{"formula": "CrO3", "sg": "Cm, #8", "xc": "r2SCAN+rVV10", "ΔHf [eV/atom]": -1.59, "observed": "CrO3 (Ama2): formation enthalpy = -589.5 kJ/mol, or -1.527 eV/atom (298.15 K)"}
{"formula": "defect chalcopyrite ZnGa2Se4", "sg": "I-4, #82", "xc": "r²SCAN", "ΔHf [eV/atom]": -0.77}
{"formula": "SrMg", "sg": "Pm-3m, #221", "xc": "r²SCAN", "ΔHf [eV/atom]": -0.05}
{"formula": "Y2Pt", "sg": "Pnma, #62", "case": "NM calculation", "xc": "r²SCAN", "ΔHf [eV/atom]": -1.00}
{"formula": "TiVSn", "sg": "I4/mmm", "xc": "r²SCAN", "ΔHf [eV/atom]": -0.20}
{"formula": "Sr(OH)F", "sg": "Cm, #8", "xc": "r2SCAN+rVV10", "ΔHf [eV/atom]": -2.83}
{"formula": "Sr2GaSi3", "sg": "P6/mmm", "xc": "r²SCAN", "ΔHf [eV/atom]": -0.46}
{"formula": "K4Cu4AlF15", "sg": "P21/m", "xc": "r²SCAN", "ΔHf [eV/atom]": -2.62}
{"formula": "MnCr4VS8", "sg": "Pm, #6", "xc": "r²SCAN", "ΔHf [eV/atom]": -1.08}
{"formula": "PbGeTeS", "sg": "P21/m, #11", "xc": "GGA-PBE", "ΔHf [eV/atom]": -0.30}
{"formula": "K4CoO2F3", "sg": "P4/nmm", "xc": "r²SCAN", "ΔHf [eV/atom]": -2.34}
{"formula": "LiAlSn", "sg": "P63mc", "xc": "GGA-PBE", "ΔHf [eV/atom]": -0.17}